Q: What does HSE06 give for Cd5OS4 (#119)?
A: The least vertical distance from the electrons' band to the next, near its edge, in HSE06, up to 5 eV is 1.95 eV and the limited density-of-states mass of the electrons in HSE06 is 0.17 mₑ.

Q: What does r²SCAN+rVV10 give for Ge3SiS8 (#5)?
A: The static dielectric constant is 6.

Q: What does r²SCAN+rVV10 give for BaNbO3 (P63/mmc)?
A: The net magnetic moment is 0.0 μB per atom.

Task: estimate the r²SCAN+DMFT at 600 K with a fixed double counting result for MnFe3Ge6 (P-4c2) (double counting: fixed, bands: r2scan, kelvin: 600).
Answer: resistivity's change with a tenth of the assumed scattering rate 42 % and paramagnet's electronic thermal conductivity at 600 K by DMFT 1.9 W/(m K)

Task: estimate the revTPSS result for Ta7W (#200).
Answer: formation energy 0.0 eV per atom

Task: estimate the r2SCAN result for Cs3Ge (#1).
Answer: largest atomic moment 0.05 μB, magnetisation 0.00 T and size of the spin polarisation at Fermi level 0.00 %

Q: What does r²SCAN, harmonic give for BiMg2O4 (#227)?
A: The top of the phonon spectrum by r2SCAN is 625 cm⁻¹, the lowest phonon among the waves that double the cell (negative if imaginary) by r2SCAN is 68 cm⁻¹, the ratio of the lowest phonon gap's upper edge to its lower (1 if there is no gap) by r2SCAN is 1.14 and the harmonic heat capacity per volume at 298 K by r2SCAN is 2.69 MJ/(m³·K).

Q: What does r²SCAN+U give for VO(BO3) (P3)?
A: The formation energy is -2.4 eV per atom.